Simulation summary

Crystal & Space group & System & Functional & Remark & Result \\
\hline
gaseous SnF2Cl2 & - & name: dichlorodifluorotin & ωB97M-V without VV10//ωB97X-D3(BJ) & - & dipole moment 1.54 D \\
Ti on Hf's site in a stack of amorphous HfO2 between Ti3AlC(001) electrodes & - & 2.2 Å from the electrode's outer plane at interface 1, at a site bonded to 1 Al + 5 O, 7.2×10¹³ per cm² & DFT (r2SCAN) & one site in one model & number of Bader electrons that the electrode gains from the defect -0.20; length of the Ti atom's shortest bond, to O 1.89 Å; Bader charge of the Ti atom 1.73 e \\
quartz (SiO$_{2}$) & P3$_{2}$21, no. 154 & B$_{\mathrm{Si}}$ defect, charge 0, spin 1/2, about C1 symmetry, nucleus: Si with 4 O at 1.61 to 1.62 Å, 3.54 Å from the atom with the most spin & PBEsol on HSE06 geometries & the isotropic part lacks core polarization & isotropic ²⁹Si hyperfine coupling a 2.59 MHz; axial ²⁹Si hyperfine coupling b (A∥ = a + 2b) -0.51 MHz \\
AlN & P6$_{3}$mc, no. 186 & B_Al at the (11-20) prismatic stacking fault, fault vector 1/2[1-101], defect charge q = 0 & HSE06 on r2SCAN geometries & not checked against measurements & segregation energy (on the site nearest the fault plane, negative if bound) -0.087 eV; segregation energy (on the lowest site near the fault, negative if bound) -0.261 eV \\
anatase TiO$_{2}$ & I4$_{1}$/amd, no. 141 & V$_{\mathrm{Ti}}$-Si$_{\mathrm{Ti}}$ pair, in the most stable geometry along its diffusion pathway & hybrid DFT (HSE06) & a rival form or path lies close; not checked against measurements & relaxation volume (charge -4, Fermi level at the valence band top) -2.4 Å³; relaxation volume (charge -4, Fermi level at the conduction band bottom) -1.5 Å³ \\
reaction CHCHCCHCH* → CHCHC* + C$_{2}$H$_{2}$* on Si-terminated PtSi(011) (axes b < a < c) & - & - & harmonic transition-state theory on rev-vdW-DF2 & this method missed its lab check on barriers & log10 of the forward rate constant in s⁻¹ (200 °C) -14.7; log10 of the forward rate constant in s⁻¹ (300 °C) -9.7; log10 of the forward rate constant in s⁻¹ (400 °C) -6.2 \\
the gas-phase protolysis SiH2I2 + HCOOH → SiH2IOCHO + HI & - & - & PBE0-D3(BJ)//ωB97X-D3(BJ) & the same calculation in ωB97M-V missed its lab check on activation energies & activation enthalpy at 298 K (from separated reactants, singlet path) 56.1 kJ/mol \\
the reaction NO* → N* + O* on Sc/Si-terminated ScSi(010) (axes c < a < b) & - & - & RPBE//rev-vdW-DF2 & not checked against measurements; the program warned about an electronic state & reaction energy (each species adsorbed separately) -2.39 eV \\
free pair of neutral sodium and chlorine atoms & - & lowest-lying state found, central collision (b = 0), energy in the centre-of-mass frame & scalar-relativistic CCSD(T) & not checked against measurements & distance of closest approach (at 1 eV) 1.648 Å; distance of closest approach (at 3 eV) 1.571 Å; distance of closest approach (at 10 eV) 1.396 Å; distance of closest approach (at 30 eV) 1.122 Å; distance of closest approach (at 100 eV) 0.811 Å; distance of closest approach (at 300 eV) 0.595 Å \\
wurtzite ZnO & P63mc & Se on O's site, charge +2 & DFT (r2SCAN) & such values missed their lab check, which had only other elements & initial-state Zn 2p binding-energy shift from the perfect crystal (one atom 2.4 Å from the defect's centre) 1.42 eV; initial-state Zn 2p binding-energy shift from the perfect crystal (mean over 2 atoms 2.5 Å from the defect's centre) 1.54 eV; initial-state Zn 2p binding-energy shift from the perfect crystal (one atom 2.6 Å from the defect's centre) 1.61 eV; initial-state Zn 2p binding-energy shift from the perfect crystal (one atom 3.3 Å from the defect's centre) 1.11 eV; initial-state Zn 2p binding-energy shift from the perfect crystal (one atom 3.4 Å from the defect's centre) 1.11 eV; initial-state Zn 2p binding-energy shift from the perfect crystal (one atom 5.0 Å from the defect's centre) 1.68 eV \\
CH$_{2}$CHCHCH adsorbate on the silicon-terminated (112) face of tetragonal-phase MoSi$_{2}$ & - & - & optB88-vdW//rev-vdW-DF2 & the same calculation in rev-vdW-DF2 missed its lab check & formation energy (against CH4(g) and H2(g)) 3.24 eV \\
the aqueous equilibrium [Al(HO2)2(H2O)4]⁺ + HO2⁻ ⇌ [Al(HO2)3(H2O)3] + H2O & - & ligand, in any protonation state: peroxide & ωB97M-V/SMD//B3LYP-D4 with 12 explicit outer waters plus a DLPNO-CCSD(T) correction found without them & the same calculation in ωB97M-V/SMD missed its lab check; the method's mean absolute error on like measurements is 2.3 log units & log10 of the binding constant at 25 °C 5.6 \\
gas-phase dissociative ionization e⁻ + GaMe2(OCH2CF3) → GaMe(OCH2CF3)⁺ + CH3 + 2 e⁻ & - & - & B2GP-PLYP-D3(BJ)//ωB97X-D3(BJ) & not checked against measurements & thermochemical threshold energy at 0 K 9.68 eV \\
4H-SiC & P63mc & Mg on Si's site, 4H polytype, charge 0, spin 1, on the quasi-cubic site of Si, about Cs symmetry, nucleus: Si with 4 C at 1.85 to 1.89 Å, 1.85 Å from the atom with the most spin, mean of 2 alike & DD-PBE0 on HSE06 geometries & - & net spin on the atom (in its Voronoi cell) 0.005 electrons \\
amorphous oxide of In and Zn in the atomic ratio 1:3 & - & In atom (bonded to 5 O at 2.05 to 2.18 Å), defect-free quenched configuration #3 & HSE06 on r2SCAN geometries & such values missed their lab check, which had only other elements; a learned potential made the glass & quadrupole coupling C_Q of ¹¹⁵In 124 MHz \\
amorphous InGaZnO_x (In/Ga/Zn molar ratio 5/1/6) & - & H atom (neighbours Zn at 1.65 Å (which has 4 O), In at 1.89 Å (5 O); nearest O at 2.55 and 2.68 Å) at an O vacancy holding two H (charge +2; as one H on metal and a hydroxyl; the missing O was bonded to 1 In and 3 Zn; nearest metals Zn at 1.8 Å, In at 2.0 Å, Zn at 2.4 Å, Zn at 2.4 Å and In at 3.6 Å) & LAK on r2SCAN geometries & such values missed their lab check, which had only other elements; a learned potential made the glass; includes a lasting rearrangement of the glass & quadrupole coupling C_Q of ²H 0.057 MHz; field-gradient asymmetry η 0.57 \\